rVV10 run on CrNbS4 [P-6m2], +1% biaxial strain in the (0001) plane (remark: doubtful) finished: volume = 19 Å³/atom